DFT results

crystal  symmetry  system  functional  unit cell dimension a [Å]  lattice parameter c [Å]  ρ [g/cc]  average nearest-neighbor distance ⟨d_NN⟩ [Å]  shortest V nearest-neighbour distance [Å]  maximum distance from V to its first-shell neighbors [Å]
Hf3VCo4  P4/mmm  +2% biaxial strain in the (001) plane  DFT-PBEsol  3.131  11.86  11.75  2.647  2.564  2.564